Calculated properties

| compound | case | theory | net Bader charge of the nitrogen atom in the ground state [e] | Bader charge of N with the core hole (hole charge included) [e] | gain in QTAIM electron population of the adsorbate due to the core hole (exaggerates the charge transfer) |
|---|---|---|---|---|---|
| hydroxylated m-HfO2(-111) slab with 2.3 singly coordinated and 2.3 bridge-bonded OH groups per nm² of surface | N atom (bonded to 2 H and C, and to Hf of the surface; donating an H bond to O) of intact adsorbed BuNH2, surface coverage 0.76 nm⁻² | r2SCAN on r2SCAN+rVV10 geometries | -1.28 | -1.27 | 0.18 |